First-principles data

hydrolytic Si–N scission mediated by aqueous H3PO4 in a SiF3-NHSiF3 cluster representing silicon nitride, 3 further explicit waters, etchant at 1 mol/L, associative path by r2SCAN-D4/SMD//B3LYP-D4 (remark: this method missed its lab check; in ωB97M-V/SMD it lies below a neighboring minimum, so is no barrier from that side) -> G(TS4) − G(separated reactants) for H transfer at 25 °C -24.7 kJ/mol
the reaction Al(CH3)3* → Al(CH3)2* + CH3* on Al-terminated RuAl(100) precovered with 14.9 F per nm², 1.07 nm² cell by harmonic transition-state theory on r2SCAN+rVV10//rev-vdW-DF2 (remark: the same calculation in rev-vdW-DF2 missed its lab check on clean surfaces' barriers; the surface itself rearranges; any barrier to entering the layer is left out) -> log10(reaction probability per collision from the gas) at 300 °C, site blocking by the layer ignored -3.5